First-principles data

MACE-MPA-0+D3(BJ) (machine-learned potential) run on CaIn2TiO6 [R3, no. 146] finished: K_0 = 146 GPa
N12 run on RhPdAg4 [Pmmm, no. 47] finished: total magnetic moment per atom = 0.09 μB per atom
PBEsol run on Ta3TiRh4 [I4/mmm, no. 139] finished: elastic constant C33 = 391.8 GPa, elastic constant C44 = 108.2 GPa, Poisson's ratio (Voigt–Reuss–Hill average) = 0.349, isotropic aggregate V_P = 5.115 km s⁻¹, transverse wave speed c_T in a polycrystalline solid = 2.465 km s⁻¹, Debye temperature from elastic wave velocities = 333.3 K
PBEsol run on Hf3TiN4 [I4/mmm, no. 139] finished: DOS near E_F (about ±0.2 eV) = 0.347 states/eV per atom
DD-RSH-CAM run on K2Na2MgZn3P4 [Fmm2] finished: calculated smallest valence-to-conduction band gap at the same k-point = 1.815 eV
PBEsol run on Sc2TeSe3 [P1, no. 1], biaxially strained by -1.5% in the (010) plane (remark: without LO-TO splitting) finished: ω_max(Γ) = 284 1/cm
r2SCAN run on YAgS2 [P2/m, no. 10] finished: theoretical density = 4.635 g/cm^3, avg. NN distance r_NN = 2.571 Å, unit-cell parameter a = 6.671 Å, b = 4.029 Å, c lattice constant = 6.958 Å, lattice parameter β (conventional cell) = 91.57 degrees
HSE06 run on A15 Zr3Au [Pm-3n, no. 223] (remark: without LO-TO splitting) finished: ω_max(Γ) = 234 1/cm